Computed values

formula & space group & case & method & remark & initial-state shift in Si 2p core-electron binding energy (ΔCEBE) from its perfect-crystal value, for a single atom 2.2 Å from the defect center [eV] & silicon 2p initial-state core-level shift (CLS) in binding energy with respect to the pristine crystal, for the one atom with the lower value among 2 inequivalent types 2.3 Å from the center of the defect [eV] & initial-state Si 2p core-level binding energy shift relative to the pristine crystal for an atom 2.3 Å from the defect center (higher value of 2 inequivalent site types at that distance) [eV] & initial-state shift in Si 2p core-electron binding energy (ΔCEBE) from its perfect-crystal value, for a single atom 2.6 Å from the defect center [eV] \\
\hline
4H-SiC & P63mc & Cl on C's site, 4H polytype, charge +1, on the C site with 4 Si at 1.88 to 1.90 Å & r2SCAN & such values missed their lab check; the ground state's spin is unsure; the frozen core may make Si's shifts 10 to 20% too large & 1.38 & 1.27 & 1.33 & -0.34 \\